Calculated properties

| Formula | Space group | System | Theory | Remark | Result |
|---|---|---|---|---|---|
| orthorhombic MnPt4Zn3 | Pmmm, orthorhombic | - | DFT (r2SCAN) | - | net magnetic moment μ 0.58 μB/atom |
| monoclinic La4LuScO9 | Cm, monoclinic | P on the O site (site 1 of 9), 1 out of 18 | DFT (r2SCAN) | - | ΔE_sub 5.19 eV |
| Pt2Fe3Si2 | C2/m | - | hybrid DFT (HSE06) | doubtful: it relaxed to a cell whose proportions differ from the given one's by over 8% | DOS within ~0.4 eV of EF 0.259 states/eV per atom; spin polarization around the Fermi energy -11.68 %; highest spin magnetic moment among all atomic sites 3.097 μB |
| tetragonal Ca2Au3InGa4 | P-4m2, tetragonal | Zn on the In site, 1 out of 4 | DFT (r2SCAN) | - | cell length a 4.298 Å; lattice parameter c 11.11 Å; ⟨d⟩ from the doped site to its 8 NNs 2.780 Å; ΔV/V (per-atom volumes) -1.113 % |
| tetragonal Mg7Au2In | I4/mmm, tetragonal | neutral In vacancy, 50-atom host supercell | AM05 | - | DOS within ~0.4 eV of EF 0.381 states/eV per atom |
| Ti2O3 (titanium(III) oxide) | - | slab cut parallel to the (11-20) plane, roughly 8 Å in thickness, outermost O sites occupied by S | hybrid DFT (HSE06) | - | DOS within ~0.2 eV of EF 0.210 states/eV per atom |
| monoclinic Li3SbO4 (lithium orthoantimonate) | P2/c, monoclinic | - | DFT-PBEsol | - | calculated Eg 3.21 eV |
| β-lithium hexafluorovanadate(III) | - | - | DFT (r2SCAN) | - | highest spin magnetic moment among all atomic sites 1.635 μB |
| (11-20) rhombohedral Co2Pd2Ni surface | R3m, rhombohedral | d_slab = 5.2 Å | DFT (r2SCAN) | doubtful: it includes the strain energy of another functional's geometry | surface energy γ 1.81 J m-2 |
| monoclinic CuNiZn2Si | P2/m, monoclinic | - | DFT-PBEsol | doubtful | DOS within ~0.4 eV of EF 0.258 states/eV per atom |
| (100) tetragonal CsNaTe surface | P4/nmm, tetragonal | d_slab = 10.5 Å | r²SCAN+D4 | - | electron affinity (EA) 1.40 eV |
| monoclinic Zr4N5 | C2/m, monoclinic | neutral Zr vacancy (site 1 of 2), 27-atom host supercell | DFT (r2SCAN) | - | mean outward displacement of first-shell atoms from the defect site 0.176 Å; max. displacement of host atoms 0.277 Å |